Computed values

hafnium zirconate (space group No. 7), hydrogen-lanthanum pair (H<sub>i</sub>–La<sub>Zr</sub>), polar orthorhombic phase, Hf and Zr in alternate (001) planes, charge -1, spin 1/2, about C1 symmetry, nucleus: Zr with 7 O at 2.12 to 2.38 Å and 1 H at 2.43 Å, with the most spin; PBEsol on HSE06 geometries (remark: hardly checked against measurements for such a metal; this charge is never the stable one; much of the isotropic part may be the PAW potential's error; the isotropic part is numerically unsure by about 3 MHz; the orbital term is left out, and may be large; the isotropic part lacks core polarization); ⁹¹Zr isotropic hyperfine coupling constant: 49.7 MHz
monoclinic zirconium(IV) oxide (space group No. 14), tellurium dopant on an oxygen site, charge -1, spin 1/2, on the O site with 3 Zr at a mean 2.09 Å, about C1 symmetry, nucleus: Zr with 7 O at 2.04 to 2.39 Å and 1 Te at 3.41 Å, 4.12 Å from the atom with the most spin; HSE06 (remark: hardly checked against measurements for such a metal; much of the isotropic part may be the PAW potential's error; the isotropic part is numerically unsure by about 3 MHz; the orbital term is left out, and may be large; the isotropic part lacks core polarization); ⁹¹Zr isotropic hyperfine coupling constant: 2.92 MHz
monoclinic hafnium(IV) oxide (space group No. 14), zirconium-indium pair (Zr<sub>Hf</sub>–In<sub>Hf</sub>), charge 0, spin 1/2, about C1 symmetry, nucleus: Zr with 7 O at 2.02 to 2.27 Å, part of the defect, 3.87 Å from the atom with the most spin; DD-PBE0 on HSE06 geometries (remark: the isotropic part is numerically unsure by about 3 MHz; the isotropic part lacks core polarization); ⁹¹Zr isotropic hyperfine coupling constant: 0.34 MHz
zircon (ZrSiO<sub>4</sub>), vacancy-vacancy pair (V<sub>O</sub>–V<sub>O</sub>), charge -3, spin 1/2, about C1 symmetry, nucleus: Zr with 6 O at 2.20 to 2.68 Å and 1 Zr at 3.09 Å, with the most spin; PBEsol on HSE06 geometries (remark: hardly checked against measurements for such a metal; much of the isotropic part may be the PAW potential's error; the isotropic part is numerically unsure by about 3 MHz; the orbital term is left out, and may be large; the isotropic part lacks core polarization); ⁹¹Zr isotropic hyperfine coupling constant: 54.0 MHz